With harmonic transition-state theory on RPBE//rev-vdW-DF2, we obtain for cyclo[CH(SiI2)CHCHCHCH]* dissociating to (Cp)* + SiI2* on the nickel/silicon-terminated NiSi(010) surface (axes b < a < c) (remark: the barrier may be far too high, as the path may not begin at the reactant's lowest pose) a log10 of the reverse rate coefficient in s⁻¹ per surface site at 300 °C, for unit coverages of the reacting species of 1.6.